Simulation summary

* In2Ga2Al2AsN5 in C2: r²SCAN average nearest-neighbor distance at the 4-coordinate As site 2.376 Å
* InGaAl6As8 in Cm: HSE average nearest-neighbor distance at the 4-coordinate As site 2.481 Å
* GaIn3As2Sb2 in Pm: r²SCAN+rVV10 average nearest-neighbor distance at the 4-coordinate As site 2.614 Å
* Ga3AlN2As2 in Pm: r²SCAN average nearest-neighbor distance at the 4-coordinate As site 2.403 Å
* CuAgSi4As6 in Cm: GGA-PBEsol average nearest-neighbor distance at the 4-coordinate As site 2.399 Å
* InAl2As2Sb in Cm: r²SCAN average nearest-neighbor distance at the 4-coordinate As site 2.542 Å
* WAs4 in C2/c: r²SCAN average nearest-neighbor distance at the 4-coordinate As site 2.496 Å